ScV₄Ru₅(110) surface [P4/mmm] (6.4 Å thick) was studied in r2SCAN, where its mean nearest-neighbour (NN) spacing equals 2.506 Å, its slab thickness d between the centres of the outermost atoms equals 4.983 Å and its separation of the closest pair of atoms equals 2.389 Å.

A neutral Sr monovacancy (V_Sr) in SrRh₄P₃ [P4/mmm] (32-atom supercell, referenced to the pure elements) was studied in r2SCAN+SOC (remark: doubtful: it includes the strain energy of another functional's geometry), where its defect formation energy equals 3.3 eV.

Within LDA, ZrTiGeSi3 [C2] (remark: doubtful: it includes the strain energy of another functional's geometry) is found to have a formation energy of -0.6 eV atom⁻¹.

Within PBEsol, K2HF [R-3m] is found to have a lowest zone-center optical phonon frequency (negative if imaginary) of 96.84 cm^-1.

Within PBEsol, TaNb4Ga3 [C2/c] is found to have a DOS near E_F (about ±0.4 eV) of 0.668 states/eV per atom.

Pb₅MgTeSe₃S₂ [I4mm] was studied in PET-OMat-S (machine-learned potential), where its formation energy equals -0.6 eV atom⁻¹.

Within r2SCAN, Li replacing Cu (Li_Cu) in Rh₃Cu [I4/mmm] (substituted fraction x = 1/8) is found to have a cell parameter a of 3.741 Å, a unit cell dimension c of 7.558 Å, a mean dopant-site bond length (CN = 12) of 2.650 Å and a ΔV_atom/V_atom of -0.150 %.

Co replacing Cu (Co_Cu) in LaNi₃Cu₂ [P6/mmm] (substituted fraction x = 1/12) was studied in SCAN+rVV10, where its DOS near E_F (about ±0.4 eV) equals 0.661 states/eV per atom, its spin polarisation in the vicinity of the Fermi level equals -10.99 %, its total spin magnetic moment of the cell equals 2.602 μB and its highest spin magnetic moment among all atomic sites equals 1.621 μB.

A neutral Pt monovacancy (V_Pt) (next to 10 Ni and 2 Pt) in Pt₃Ni₅ [Cmmm] (supercell size: 32 atoms) was studied in r2SCAN, where its mean outward relaxation of the nearest neighbours around the defect equals -0.051 Å and its max. displacement of host atoms equals 0.111 Å.

A neutral Cu-on-Ti antisite in Ti3Cu4Ge2 [P31m] (27-atom cell, from the pure elements) was studied in AM05 (remark: doubtful: it includes the strain energy of another functional's geometry), where its defect formation energy equals 1.9 eV.

CrFe₂Ga [F4̄3m] was studied in PBEsol (remark: doubtful), where its DOS near E_F (about ±0.4 eV) equals 0.846 states/eV per atom, its spin polarisation in the vicinity of the Fermi level equals -19.32 % and its highest spin magnetic moment among all atomic sites equals 2.317 μB.

Within LDA, Sc₄Zr₅(110) surface [I4/mmm] (20.2 Å thick) is found to have a DOS near E_F (about ±0.2 eV) of 1.535 states/eV per atom.